DFT results

formula & space group & case & method & remark & result \\
\hline
amorphous InGaZnO4 cooled from the melt at 3 K/ps & - & Ga atom (bonded to 4 O; to 5 O without the defect; 2.14 Å from the defect) at an O vacancy (charge +2; the missing O was bonded to 2 Ga and 2 Zn; nearest metals Ga at 2.1 Å, Zn at 2.2 Å, Zn at 2.3 Å, Ga at 2.3 Å and In at 3.4 Å) & LAK on r²SCAN geometries & such values missed their lab check; a learned potential made the glass & quadrupole coupling C_Q of ⁷¹Ga 21.5 MHz \\
β-Si3N4(0001) with 6.0 NH2 and 6.0 NH per nm² & - & etch step (*N)2(*NH)SiF + H2O(g) → (*N)2SiF(OH)···*NH2 (H2O adding across the Si-N back bond (to *NH); biaxially strained by +4%), 1.62 nm² cell & HSE06-D3(BJ)//r²SCAN+rVV10 with a CCSD(T) cluster correction & not checked against measurements & adsorption energy before reaction (negative if bound) -0.39 eV; reaction energy (from the separated reactants to the product) 0.58 eV \\
one potassium atom on free-standing monolayer 1H-MoS2 with one molybdenum vacancy & - & at its adsorption site & r²SCAN+rVV10 & - & Bader charge of K 0.90 e; Hirshfeld moment of K 0.00 μB; net spin moment 1 μB; shortest K-S distance 3.05 Å \\
CoSi2 thermal ALD with alternating Co2(CO)8 and SiH3Cl pulses, Co2(CO)8 first, on Si-terminated CoSi2(111) & - & doses: 10 Pa for 2 s then 100 Pa for 10 s, with 5 s purges & a mean-field microkinetic model on RPBE//rev-vdW-DF2 (worse than guessing on published processes) & this model missed its lab check; growth from the precursor alone may be false; the model has no sink for the precursor's carbon, so any that stays limits growth; some by-products' volatility is assumed; no growth of CoSi2, with solid SiC favoured; that may be false, as this functional puts deposition too far uphill & net Co growth per cycle (100 °C) 0.00 atoms/nm²; net Si growth per cycle (100 °C) 0.00 atoms/nm² \\
cubic LiCu2Ge & Fm-3m & (110) surface orientation, [1-10] transport direction, no grain boundaries, purely diffuse surface scattering & r²SCAN + a Boltzmann size-effect model & not checked against measurements; its bulk resistivity comes from a calculation that missed its lab check & thin-film resistivity at 295 K (5 nm thick) 13.0 μΩ cm; thin-film resistivity at 295 K (10 nm thick) 10.2 μΩ cm; thin-film resistivity at 295 K (20 nm thick) 8.58 μΩ cm \\
gas-phase reaction Sn(iPr)(NMe2)3 + NH3 → Sn(NH2)(NMe2)3 + C3H8 & - & - & ωB97M-V//PBE0-D3(BJ) & not checked against measurements & reaction enthalpy at 298 K -20.5 kJ/mol; Gibbs energy of reaction at 298 K and 1 bar -28 kJ/mol; Gibbs energy of reaction at 500 K and 1 bar -35 kJ/mol; Gibbs energy of reaction at 700 K and 1 bar -42 kJ/mol \\
amorphous multicomponent oxide with In, Ga and Zn cations in a mole ratio of 1:1:2 & - & O atom (bonded to 1 In, 1 Ga and 1 Zn; 3.68 Å from the defect) at interstitial H (charge +1; as a hydroxyl; nearest metals Zn at 2.2 Å, Zn at 2.4 Å, Zn at 2.5 Å, Ga at 2.5 Å and In at 2.7 Å) & LAK on r²SCAN geometries & such values missed their lab check; a learned potential made the glass & quadrupole coupling C_Q of ¹⁷O 4.67 MHz \\
NO adsorbed on AlN(0001), with NH2 on three in four of the top Al atoms and NH3 on the rest & - & coverage 1.00 per nm², intact & HSE06-D3//r²SCAN+rVV10 & not checked against measurements; the slab has an unscreened polarization field & adsorption energy (negative if bound) -0.14 eV \\